DFT results

monoclinic PbS2Sn(010) surface (No. 12), 8.2 Å slab; HSE; calculated band gap: 1.90 eV [measured: bulk PbS2Sn (Pnma): optical gap 1.05 eV]
tetragonal Ir2Rh (No. 139); GGA-PBEsol; volume: 13.9 Å³ per atom